First-principles data

r2SCAN+rVV10 run on a free-standing (100) film of 6 cation layers cut from polar orthorhombic (Pca21) ZrO2, polar axis c, with 2 HF taken up on each face per 26 Å² cell (remark: not checked against measurements; the bare film is only metastable) finished: energy of adsorption on the initially bare film, per HF (negative when energetically favoured) = -2.078 eV
one-shot HSE06 on r2SCAN+rVV10 orbitals and geometries run on isolated slab with 6 metal-atom layers built from bulk non-polar Pbcn Hf0.5Zr0.5O2 in the (010) orientation, indexed on a 4.9 × 5.7 × 5.2 Å cell, Hf and Zr in alternate planes, with 2 H2O taken up on each face per 26 Å² cell (remark: the same calculation in r2SCAN+rVV10 missed its lab check; the bare film is only metastable; it may have no barrier to the lower form; only metastable) finished: energy of adsorption on the initially bare film, per H2O (negative when energetically favoured) = -1.081 eV
LDA on r2SCAN+rVV10 geometries run on Pca2_1 HfO2 (101) slab in vacuum (8 cation layers), polar axis c, at +3% biaxial strain, with 1 × (OH⁻ added on the positive face and H⁺ added on the negative face) per 39 Å² cell (remark: not checked against measurements; the bare film is only metastable) finished: E_ads per charge pair put on the faces of the bare film by taking up H2O (negative if favourable) = -2.700 eV